Relaxed structures from a DFT study of Sb on As's site at the As core of the 90° Shockley partial in GaAs (F-43m)

They can include metastable forms and reference structures, such as a clean host or a free molecule. Learned potentials proposed many of the starting structures, and made any amorphous part.

The defect in the dipole's cell (As287Ga288Sb, charge -2), relaxed in r2SCAN:
576
Lattice="19.6274 -19.6999 0.0151 21.968 19.6999 -0.0305 0 0 16.0337" pbc="T T T"
As 20.444 -16.825 0.039
Ga 22.73 -15.995 0.028
As 15.685 -13.531 0.026
As 22.63 -13.537 0.016
Ga 18.003 -12.711 0.024
As 10.981 -10.247 0.029
As 17.97 -10.249 0.015
Ga 13.314 -9.414 0.006
Ga 20.288 -9.434 0.009
As 20.32 -6.976 0.006
Ga 22.637 -6.152 -0.003
Ga 29.514 -6.192 -0.004
Ga 8.595 -6.115 0.024
Ga 15.699 -6.138 0.004
As 36.235 -3.784 -0.006
As 8.504 -3.658 0.026
Ga 3.819 -2.869 0.035
Ga 18.183 -2.867 -0.002
As 18.524 -0.422 -0.002
As 38.279 -0.435 0.009
As 35.461 2.821 0.027
As 21.142 2.874 -0.01
Ga 37.768 3.707 0.016
Ga 16.644 3.755 -0.006
As 30.603 6.113 0.018
As 16.713 6.19 -0.005
As 23.585 6.163 -0.008
Ga 19.006 6.999 -0.007
Ga 25.918 6.972 -0.004
Ga 32.944 6.961 0.006
As 19.023 9.445 -0.001
As 25.949 9.435 -0.001
Ga 14.437 10.202 0.012
Ga 21.323 10.265 -0.003
Ga 28.275 10.26 0.007
As 14.415 12.634 0.047
As 21.285 12.716 0.003
As 28.247 12.725 -0.001
Ga 16.694 13.477 -0.008
Ga 23.587 13.54 0
As 23.484 15.993 0.004
Ga 18.861 16.799 0.003
Ga 31.894 -3.014 0.142
As 3.491 -0.416 0.113
Ga 1.165 0.419 0.078
Ga 7.914 0.397 0.067
Ga 30.603 3.625 0.054
Ga 13.886 0.621 0.269
As 32.482 -0.627 0.666
Ga 11.645 0.611 1.306
As 34.729 -0.609 1.811
Ga 12.177 -6.048 1.95
As 12.239 -3.566 1.857
As 28.76 -0.466 1.893
Ga 24.312 0.423 1.928
As 10.973 2.932 1.897
Ga 8.707 7.012 1.944
As 16.991 -16.819 2.044
Ga 19.291 -15.988 2.041
As 19.173 -13.534 2.026
As 26.05 -13.506 1.992
Ga 14.471 -12.748 2.029
Ga 21.477 -12.716 2.018
As 14.465 -10.262 2.018
As 21.44 -10.26 2.01
As 28.308 -10.258 1.982
Ga 30.618 -9.505 1.99
Ga 9.818 -9.386 2.036
Ga 16.799 -9.434 2.021
Ga 23.742 -9.432 2.005
As 30.606 -7.081 1.989
As 16.836 -6.965 2.022
As 23.768 -6.98 1.998
As 9.828 -6.894 2.024
Ga 19.172 -6.153 2.011
Ga 26.075 -6.17 1.987
As 5.032 -3.672 2.044
As 19.297 -3.692 2.013
As 26.164 -3.715 1.977
Ga 35.116 -3.028 2.018
Ga 21.634 -2.858 1.992
Ga 28.473 -2.924 1.977
Ga 14.68 -2.807 1.981
As 21.956 -0.409 1.982
Ga 17.494 0.414 2.027
Ga 39.296 0.425 2.032
As 4.246 2.87 2.017
As 17.718 2.871 1.998
As 24.638 2.871 1.977
Ga 34.159 3.563 2.015
Ga 20.021 3.704 1.998
Ga 27.019 3.66 1.983
Ga 6.497 3.753 1.97
Ga 13.215 3.821 1.966
As 27.092 6.135 1.993
As 34.102 6.072 2.004
As 13.274 6.239 1.995
As 20.128 6.16 1.999
Ga 29.439 6.95 2.028
Ga 15.58 6.985 2.003
Ga 22.44 6.987 1.999
As 15.586 9.417 2.014
As 22.474 9.445 2.004
As 29.463 9.437 2.012
Ga 17.872 10.251 2.007
Ga 24.79 10.27 2.004
As 17.83 12.697 2.014
As 24.764 12.73 2.007
Ga 20.117 13.526 2.008
Ga 27.082 13.568 2.01
As 20.008 15.976 2.011
Ga 22.288 16.814 2.005
As 21.984 19.273 2.022
Ga 32.896 -6.307 2.084
Ga 7.35 -2.793 2.077
As 15.207 -0.398 2.059
Ga 4.673 0.423 2.097
As 31.705 2.769 2.098
As 32.863 -3.883 2.171
As 7.052 -0.338 2.219
Ga 31.031 0.376 2.332
As 11.756 -0.36 3.635
Ga 11.191 -2.749 3.918
Ga 27.667 0.375 3.902
Ga 9.863 3.801 3.928
As 9.85 6.231 3.939
As 20.443 -16.828 4.044
Ga 22.733 -15.999 4.038
As 15.675 -13.547 4.03
As 22.619 -13.547 4.023
Ga 17.996 -12.723 4.027
Ga 24.91 -12.724 4.011
As 10.981 -10.262 4.032
As 17.968 -10.262 4.02
As 24.864 -10.278 4.006
Ga 27.16 -9.478 3.992
Ga 13.303 -9.389 4.014
Ga 20.286 -9.443 4.013
As 20.322 -6.985 4.008
As 27.154 -7.046 3.993
As 13.322 -6.898 3.989
Ga 29.464 -6.328 3.992
Ga 22.635 -6.155 4
Ga 15.677 -6.109 4.024
Ga 8.675 -6.002 4.036
As 29.455 -3.917 3.967
As 22.75 -3.7 3.99
As 15.773 -3.642 4.031
As 8.704 -3.495 4.042
Ga 3.787 -2.878 4.036
Ga 25.066 -2.875 3.977
Ga 18.154 -2.848 4.015
As 3.452 -0.423 4.041
As 25.346 -0.424 3.96
As 38.089 -0.43 3.966
Ga 1.129 0.415 4.039
Ga 14.053 0.398 4.046
Ga 20.857 0.422 4.016
Ga 35.701 0.399 3.985
As 28.152 2.815 4.008
As 14.288 2.871 3.955
As 21.154 2.873 3.997
As 35.415 2.851 4.014
As 7.58 2.996 3.998
Ga 16.583 3.685 3.997
Ga 23.491 3.701 3.987
Ga 37.749 3.691 4.005
As 16.685 6.139 4.005
As 23.599 6.163 3.996
Ga 32.942 6.941 4.015
Ga 12.141 7.018 3.996
Ga 18.982 6.971 4.004
Ga 25.932 6.984 3.996
As 12.131 9.441 3.997
As 19.009 9.424 4.01
As 25.973 9.455 4.002
Ga 14.441 10.197 4.023
Ga 21.309 10.254 4.008
Ga 28.302 10.304 4.009
As 21.27 12.708 4.013
As 28.309 12.787 4.006
Ga 16.681 13.501 4.026
Ga 23.572 13.532 4.008
As 23.459 15.986 4.01
Ga 18.84 16.816 4.008
As 36.216 -3.752 4.062
As 18.51 -0.405 4.072
Ga 30.572 3.614 4.095
As 30.594 6.103 4.053
As 14.42 12.62 4.056
Ga 31.679 -3.047 4.16
Ga 8.084 0.609 4.302
As 31.152 -0.644 4.579
Ga 10.319 0.603 5.336
As 28.877 -0.635 5.759
As 10.948 2.926 5.91
As 16.954 -16.829 6.047
Ga 19.264 -16.005 6.043
As 19.157 -13.546 6.035
As 26.045 -13.508 6.028
Ga 14.505 -12.709 6.035
Ga 21.464 -12.729 6.028
As 21.426 -10.272 6.021
As 28.306 -10.266 5.995
As 14.483 -10.237 6.015
Ga 30.609 -9.485 6.016
Ga 9.82 -9.396 6.037
Ga 16.813 -9.427 6.022
Ga 23.727 -9.448 6.008
As 30.594 -7.063 6.019
As 16.85 -6.966 6.013
As 23.746 -6.998 6.006
As 9.829 -6.903 6.036
Ga 19.183 -6.154 6.012
Ga 26.051 -6.205 5.998
Ga 12.174 -6.052 6.014
As 26.11 -3.759 5.988
As 5.005 -3.702 6.028
As 19.31 -3.698 6.004
As 12.228 -3.564 6.01
Ga 28.412 -3.032 5.955
Ga 21.646 -2.866 6
Ga 35.037 -2.899 6.047
Ga 7.309 -2.813 6.024
As 21.971 -0.418 6.005
As 34.735 -0.444 6.022
Ga 24.291 0.43 5.98
Ga 39.22 0.408 6.006
As 4.238 2.873 6.028
As 17.697 2.866 6.008
As 24.622 2.877 5.997
Ga 13.237 3.718 5.969
Ga 20.015 3.69 5.999
Ga 26.986 3.688 5.989
Ga 6.501 3.753 6.026
As 34.153 6.147 6.02
As 13.261 6.166 5.986
As 20.125 6.15 6.005
As 27.081 6.154 6.005
Ga 8.71 6.999 5.96
Ga 15.559 6.964 6.009
Ga 22.439 6.976 6.001
Ga 29.424 6.976 6.034
As 15.577 9.402 6.025
As 22.471 9.434 6.008
As 29.457 9.453 6.019
Ga 17.864 10.245 6.014
Ga 24.787 10.255 6.007
As 17.825 12.692 6.027
As 24.754 12.713 6.008
Ga 20.108 13.539 6.014
Ga 27.068 13.545 6.005
As 19.998 15.993 6.018
Ga 22.281 16.827 6.012
As 21.965 19.285 6.005
Ga 32.89 -6.283 6.061
As 32.837 -3.865 6.112
Ga 14.637 -2.779 6.058
As 6.761 -0.403 6.103
Ga 4.483 0.411 6.072
Ga 17.317 0.421 6.069
As 31.892 2.843 6.093
Ga 34.231 3.677 6.053
As 14.925 -0.329 6.198
Ga 32.414 0.433 6.319
As 10.206 -0.388 7.642
Ga 10.816 -2.775 7.919
As 25.465 -0.426 7.927
Ga 27.862 0.395 7.861
Ga 9.876 3.772 7.928
As 20.431 -16.831 8.047
Ga 22.719 -16.004 8.04
As 15.675 -13.542 8.044
As 22.619 -13.548 8.032
Ga 17.993 -12.718 8.042
Ga 24.899 -12.692 8.019
As 10.982 -10.255 8.046
As 17.965 -10.255 8.032
As 24.863 -10.254 8.015
Ga 27.164 -9.462 7.999
Ga 13.314 -9.418 8.024
Ga 20.284 -9.439 8.026
As 20.317 -6.979 8.022
As 27.165 -7.028 8.005
As 13.353 -6.943 7.996
Ga 29.463 -6.256 8.019
Ga 22.634 -6.156 8.014
Ga 8.597 -6.116 8.041
Ga 15.7 -6.14 8.02
As 29.474 -3.832 7.992
As 8.506 -3.66 8.043
As 15.827 -3.683 8.012
As 22.752 -3.697 8.009
As 36.187 -3.733 8.048
Ga 3.813 -2.867 8.044
Ga 18.186 -2.868 8.014
Ga 25.074 -2.868 7.997
As 18.526 -0.424 8.011
As 38.16 -0.429 8.033
Ga 20.846 0.422 7.992
As 28.186 2.844 7.966
As 35.432 2.808 8.041
As 7.635 2.877 8.006
As 21.143 2.871 8.006
As 14.363 3.003 8.006
Ga 23.48 3.702 8.002
Ga 37.735 3.691 8.032
Ga 16.645 3.755 8.012
As 30.601 6.116 8.029
As 9.844 6.205 7.96
As 16.713 6.19 8.016
As 23.587 6.159 8.01
Ga 32.947 6.949 8.03
Ga 12.141 6.985 7.987
Ga 19.006 7 8.01
Ga 25.921 6.97 8.014
As 12.134 9.413 7.993
As 19.022 9.446 8.017
As 25.951 9.433 8.016
Ga 14.431 10.214 8.025
Ga 21.321 10.269 8.011
Ga 28.277 10.258 8.029
As 21.28 12.722 8.014
As 28.249 12.723 8.018
Ga 16.665 13.524 8.021
Ga 23.583 13.543 8.012
As 23.478 15.997 8.01
Ga 18.822 16.817 8.019
Ga 31.734 -3.011 8.109
As 3.464 -0.417 8.109
Ga 35.794 0.327 8.117
Ga 1.123 0.411 8.059
Ga 7.917 0.397 8.082
Ga 30.591 3.632 8.057
As 14.399 12.646 8.054
Ga 13.886 0.623 8.287
As 32.177 -0.687 8.389
Ga 11.646 0.612 9.324
As 12.24 -3.568 9.873
As 28.711 -0.477 9.941
Ga 24.303 0.42 9.94
As 10.973 2.934 9.915
As 19.169 -13.539 10.041
As 26.048 -13.509 10.008
Ga 14.47 -12.75 10.05
Ga 21.472 -12.721 10.034
As 14.466 -10.264 10.035
As 21.434 -10.265 10.028
As 28.307 -10.261 9.998
Ga 30.618 -9.5 10.009
Ga 16.799 -9.434 10.038
Ga 23.735 -9.439 10.023
As 30.608 -7.079 10.008
As 16.836 -6.965 10.039
As 23.757 -6.988 10.018
As 9.829 -6.897 10.04
Ga 19.172 -6.154 10.028
Ga 26.062 -6.181 10.009
Ga 12.177 -6.05 9.966
As 19.298 -3.693 10.03
As 26.148 -3.727 10.005
Ga 21.635 -2.86 10.012
Ga 28.454 -2.938 9.995
Ga 14.681 -2.808 9.996
As 21.949 -0.411 9.996
Ga 17.496 0.413 10.042
Ga 39.295 0.413 10.022
As 4.241 2.869 10.029
As 17.718 2.87 10.015
As 24.639 2.868 9.996
Ga 20.022 3.702 10.014
Ga 27.022 3.657 10
Ga 6.494 3.751 9.984
Ga 13.215 3.824 9.984
As 27.094 6.132 10.012
As 34.107 6.061 10.029
As 13.274 6.242 10.013
As 20.13 6.158 10.014
Ga 8.706 7.011 9.961
Ga 15.577 6.993 10.019
Ga 22.44 6.988 10.014
As 15.582 9.427 10.028
As 22.474 9.446 10.017
As 29.466 9.427 10.032
Ga 17.868 10.261 10.019
Ga 24.789 10.271 10.018
As 17.825 12.706 10.02
As 24.762 12.732 10.019
Ga 20.112 13.534 10.017
Ga 27.08 13.569 10.024
As 20.003 15.981 10.012
Ga 22.282 16.815 10.011
As 21.985 19.272 10.018
As 16.978 -16.827 10.056
Ga 19.276 -15.995 10.052
Ga 9.819 -9.391 10.053
Ga 32.891 -6.254 10.083
As 32.868 -3.838 10.111
As 5.029 -3.67 10.055
Ga 7.348 -2.792 10.09
Ga 35.091 -2.825 10.06
As 15.208 -0.399 10.075
As 34.615 -0.441 10.099
Ga 4.66 0.421 10.096
As 31.719 2.775 10.078
Ga 34.183 3.545 10.052
Ga 29.446 6.935 10.052
As 7.043 -0.338 10.228
Ga 31.011 0.395 10.152
As 11.756 -0.36 11.652
Ga 11.19 -2.749 11.934
Ga 27.61 0.389 11.914
Ga 35.953 0.379 11.921
Ga 9.861 3.803 11.945
As 15.69 -13.536 12.048
As 22.619 -13.549 12.039
Ga 18.005 -12.715 12.044
Ga 24.909 -12.727 12.027
As 17.974 -10.256 12.038
As 24.862 -10.281 12.023
Ga 27.158 -9.484 12.007
Ga 13.304 -9.388 12.03
Ga 20.289 -9.44 12.032
As 27.149 -7.055 12.011
As 20.322 -6.984 12.028
As 13.321 -6.898 12.006
Ga 29.456 -6.333 12.006
Ga 22.633 -6.155 12.021
Ga 15.677 -6.109 12.041
As 29.454 -3.927 11.988
As 22.747 -3.702 12.015
As 36.236 -3.735 12.033
As 15.772 -3.642 12.048
Ga 3.786 -2.878 12.048
Ga 25.061 -2.881 12.005
Ga 18.154 -2.849 12.032
As 3.459 -0.422 12.049
As 25.31 -0.428 11.982
Ga 1.141 0.416 12.036
Ga 20.854 0.422 12.033
As 28.156 2.812 12.027
As 14.288 2.871 11.971
As 21.155 2.873 12.014
As 7.578 2.998 12.014
Ga 16.583 3.687 12.013
Ga 23.491 3.701 12.003
Ga 37.755 3.703 12.026
As 16.684 6.141 12.019
As 9.851 6.234 11.957
As 23.599 6.164 12.012
Ga 32.948 6.94 12.031
Ga 12.141 7.023 12.015
Ga 18.983 6.97 12.016
Ga 25.932 6.985 12.011
As 12.134 9.448 12.016
As 19.01 9.423 12.017
As 25.972 9.457 12.017
Ga 14.44 10.219 12.035
Ga 21.309 10.255 12.021
Ga 28.304 10.3 12.026
As 21.271 12.708 12.021
As 28.307 12.786 12.022
Ga 16.687 13.522 12.031
Ga 23.572 13.533 12.021
As 23.459 15.986 12.019
Ga 18.871 16.819 12.028
As 20.439 -16.828 12.055
Ga 22.729 -16.001 12.051
As 10.982 -10.263 12.051
Ga 8.674 -6.001 12.051
As 8.701 -3.494 12.056
Ga 31.716 -3.146 12.136
As 18.509 -0.405 12.089
As 38.281 -0.427 12.062
Ga 14.054 0.398 12.062
As 35.455 2.833 12.053
Ga 30.6 3.569 12.107
As 30.607 6.075 12.077
As 14.421 12.646 12.055
Ga 8.077 0.609 12.314
Sb 31.264 -0.601 12.635
Ga 10.314 0.602 13.349
As 28.813 -0.61 13.781
As 10.946 2.925 13.925
As 26.048 -13.504 14.045
Ga 14.519 -12.694 14.048
Ga 21.473 -12.723 14.046
As 21.433 -10.267 14.039
As 28.313 -10.258 14.012
As 14.489 -10.226 14.032
Ga 30.615 -9.472 14.035
Ga 16.818 -9.42 14.039
Ga 23.733 -9.443 14.026
As 16.851 -6.961 14.031
As 23.752 -6.995 14.025
As 30.612 -7.045 14.033
Ga 19.183 -6.151 14.03
Ga 26.058 -6.202 14.017
Ga 12.173 -6.051 14.03
As 26.128 -3.759 14.012
As 5.002 -3.7 14.044
As 19.307 -3.696 14.023
As 12.226 -3.564 14.026
Ga 28.428 -3.013 13.973
Ga 21.641 -2.864 14.02
Ga 35.106 -2.908 14.032
Ga 7.307 -2.812 14.04
As 21.962 -0.417 14.028
As 34.921 -0.437 13.976
Ga 24.276 0.437 14.003
Ga 39.373 0.429 14.043
As 4.236 2.876 14.044
As 17.696 2.867 14.023
As 24.622 2.881 14.014
Ga 13.236 3.717 13.985
Ga 20.015 3.691 14.015
Ga 26.988 3.693 14.001
Ga 6.5 3.755 14.043
As 13.261 6.165 14.002
As 20.124 6.152 14.02
As 27.082 6.158 14.021
As 34.168 6.17 14.041
Ga 8.712 7.005 13.978
Ga 15.558 6.967 14.023
Ga 22.438 6.977 14.016
Ga 29.43 6.964 14.047
As 15.576 9.408 14.036
As 22.47 9.435 14.022
As 29.459 9.446 14.035
Ga 17.869 10.236 14.023
Ga 24.786 10.256 14.022
As 17.838 12.68 14.022
As 24.752 12.715 14.023
Ga 20.122 13.528 14.032
Ga 27.067 13.547 14.02
As 20.023 15.979 14.032
Ga 22.303 16.821 14.034
As 16.978 -16.823 14.069
Ga 19.279 -15.995 14.064
As 19.169 -13.538 14.053
Ga 9.819 -9.393 14.052
As 9.827 -6.901 14.052
Ga 32.919 -6.287 14.087
As 32.897 -3.864 14.127
Ga 14.636 -2.779 14.074
As 6.759 -0.401 14.12
Ga 4.48 0.412 14.089
Ga 17.317 0.422 14.086
Ga 34.284 3.708 14.057
As 22.068 19.286 14.051
As 14.925 -0.329 14.214
As 31.954 2.851 14.153
Ga 32.703 0.493 14.484
As 10.203 -0.387 15.657
Ga 10.814 -2.774 15.935
As 25.461 -0.419 15.946
Ga 27.848 0.409 15.874
Ga 9.875 3.772 15.945
Ga 24.911 -12.677 16.037
As 24.882 -10.234 16.032
Ga 27.187 -9.432 16.016
As 27.206 -6.986 16.021
As 13.352 -6.94 16.014
As 15.825 -3.682 16.03
As 22.755 -3.693 16.025
As 29.571 -3.737 16.013
Ga 25.076 -2.864 16.008
Ga 20.843 0.425 16.014
Ga 35.975 0.374 15.979
As 7.633 2.878 16.023
As 28.188 2.851 15.981
As 14.363 3.001 16.022
Ga 23.477 3.706 16.018
As 9.844 6.205 15.977
Ga 12.142 6.983 16.003
As 12.137 9.412 16.009
